Computed values

We ran SevenNet-l3i5 (machine-learned potential) on a neutral Ni vacancy in ZrNi2 (Fd-3m) (24-atom cell, Ni-rich) and found that its formation energy is 1.92 eV.